non-crystalline InGaZnO4, In atom (neighbours O at 2.10, 2.11, 2.13 and 2.33 Å; H at 1.81 Å; nearest metal Ga at 2.91 Å; 1.81 Å from the defect) at interstitial H (charge -1; as H on metal; nearest metals In at 1.8 Å, In at 2.0 Å, Ga at 3.0 Å, Ga at 3.0 Å and In at 3.1 Å); HSE06 ΔSCF on r²SCAN geometries (remark: not checked against measurements; a learned potential made the glass; usually not the lowest form at this charge; includes a lasting rearrangement of the glass; without the cell's charged background, about 0.2 eV higher per unit of positive charge); In 3d core-level shift (CLS) from the mean In binding energy in the pristine film 0.12 eV
amorphous In-Ga-Zn oxide (In:Ga:Zn = 2:1:1), metal atom (of those within 4 Å) whose 1s level changes most at interstitial H (charge +1); r²SCAN ΔSCF (remark: not checked against measurements; a learned potential made the glass; without the cell's charged background, about 0.2 eV higher per unit of positive charge; some sites include a lasting rearrangement of the glass); mean In 3d core-level binding-energy shift over 17 In sites (relative to the In mean in the defect-free film) 0.21 eV; lowest In 3d chemical shift from the mean indium binding energy in the defect-free film (17 sites where the atom is indium) -0.18 eV; In 3d core-level shift (CLS) from the mean In 3d BE of the defect-free film, maximum across the 17 sites that are In 0.65 eV; mean In 3d core-level binding-energy shift over the 9 sites bonded to 5 O (relative to the In mean in the defect-free film) 0.25 eV; mean In 3d core-level binding-energy shift over the 8 sites bonded to 6 O (relative to the In mean in the defect-free film) 0.16 eV